Simulation summary

formula; case; theory; remark; result
an O vacancy near the interface of HfO2/SiO2 on Si(110); 1.0 Å into the amorphous SiO2 from interface 2, the first interface of SiO2 with HfO2, at a site bonded to 2 Hf + 1 Si; r2SCAN meta-GGA; "one site in one model; one charge is only metastable; includes a wider rearrangement of the stack; the same calculation in HSE06 missed its lab check"; "defect level (+2/+1) above E_V of silicon -0.06 eV; defect level (+2/0) above E_V of silicon -0.31 eV"
interstitial H atom near the interface of a Si4O5N2 layer on Si(001); interface 2, 0.4 Å deep in Si, 1 bonded Si neighbours when charged +1, 1 when charged -1; HISS; "one site in one model; the same calculation in HSE06 missed its lab check"; "defect level (+1/0) above E_V of silicon 1.14 eV; defect level (0/-1) above E_V of silicon 1.37 eV"